Calculated properties

According to DFT-r2SCAN, RbNa2TaO4 (space group I-42m) has a highest principal lattice thermal conductivity (LTC) at 300 K from an r2SCAN phonon BTE calculation of 3.15 W/m-K. At the DFT-r2SCAN level, AgK$_{2}$P (space group Cmcm) shows a highest principal lattice thermal conductivity (LTC) at 300 K from an r2SCAN phonon BTE calculation of 2.05 W/m-K.